Computed values

Calculations on one Ti adatom on the W(110) surface biaxially compressed by 3% with r2SCAN+rVV10 yield a d_min(adatom–W) at the saddle point of the lowest-energy hopping path of 2.52 Å, an adatom height at the transition state of the easiest hop, relative to the clean surface's outermost atom of 2.08 Å, a Bader partial charge at the lowest-barrier hop's transition state of 0.87 e and an unsigned Hirshfeld spin moment of the adatom in the transition state for the easiest hop of 1.32 μ_B.